Simulation summary

- rhombohedral Cs₂SeN₂ (space group R3̄m): LDA harmonic average of the effective mass of holes over crystal directions 1.219 m_0, Voigt–Reuss–Hill shear modulus 10.46 GPa, Hill-averaged Young's modulus 26.79 GPa, elastic stiffness coefficient c11 34.23 GPa, elastic stiffness coefficient c12 15.47 GPa
- Nb2AlSb3 (space group P-4m2): optB86b-vdW+SOC density of states within about 0.2 eV of the Fermi energy 0.251 states/eV per atom
- monoclinic MgZnCd₂Se₄ (space group Cm): r²SCAN CBM effective mass 0.14 m_0
- orthorhombic Zr₃Sb (space group Pmmn): r²SCAN+D3(BJ) heat of formation -0.47 eV/atom
- orthorhombic Pr₂Mn₄Si₃Ge (space group Amm2): PBEsol average distance d_avg from Ge to the 5 nearest atoms 2.427 Å
- InGaAlAs3 (space group P3m1): PBEsol (remark: without LO-TO splitting) highest phonon wavenumber at q = 0 (without LO–TO splitting) 360 1/cm
- tetragonal NbRh₃Cd₂ (space group P4/mmm): r²SCAN lowest optical phonon frequency at Γ (imaginary shown as negative) 89.68 1/cm
- tetragonal Li₃NbO₄ (space group I4/mmm), -1.5% isotropic strain within the (110) plane: vdW-DF2 E(ε) − E(0) 2.858 meV atom⁻¹, half-trace of the in-plane stress tensor (compression negative) -3.182 GPa
- rhombohedral SbGa₂B₂P₅ (space group R3m), at 1.5 GPa: r²SCAN+D4+SOC atomic volume 17.5 Å³/atom
- trigonal ordered InAs₀.₂₅Sb₀.₇₅ (space group P3m1): vdW-DF-cx (remark: doubtful: it includes the strain energy of another functional's geometry) heat of formation -0.04 eV/atom
- tetragonal KNaLiVTe₄ (space group I4̄): PBEsol lowest optical phonon frequency at Γ (imaginary shown as negative) 28.80 1/cm
- tetragonal Hf₄IrAg (space group P4/mmm): PET-MAD-S 1.6 (machine-learned potential) maximum zone-centre vibrational frequency of the computational cell 165.1 1/cm
- chalcopyrite ZnSnN2 (space group I-42d), +1% biaxial strain in the (001) plane: M06-SX theoretical minimum direct energy gap 1.567 eV, E(ε) − E(0) 0.945 meV atom⁻¹, half-trace of the in-plane stress tensor (compression negative) 1.575 GPa
- tetragonal NiAgCu₂ (space group I4̄m2): r²SCAN atomic volume 12.6 Å³/atom
- La3AuGa2 (space group P4/mmm), -0.75% biaxial strain in the (001) plane: PET-OMat-S (machine-learned potential) atomic volume 26.8 Å³/atom
- MgHf2Ir (space group Fm-3m): PBEsol density of states within about 0.2 eV of the Fermi energy 0.891 states/eV per atom, mean carrier speed at the Fermi energy 2.747 10⁵ m/s, Voigt–Reuss–Hill shear modulus 28.77 GPa, Hill-averaged Young's modulus 81.03 GPa, elastic stiffness coefficient c11 191.0 GPa, elastic stiffness coefficient c12 125.4 GPa